First-principles data

Task: estimate the PBEsol ΔSCF on r2SCAN+rVV10 geometries result for a C atom (in a molecule with no bond to the surface; bonded to 2 H and 2 C) of intact adsorbed (3-aminopropyl)triethoxysilane on α-cristobalite SiO2(101) surface with 4.9 single silanol groups per nm² (coverage 0.61 per nm²) (remark: its lab check passed, but had no case like this).
Answer: carbon 1s ionisation energy referred to the adsorbate-free surface's vacuum level after calibration against a single measured line 290.66 eV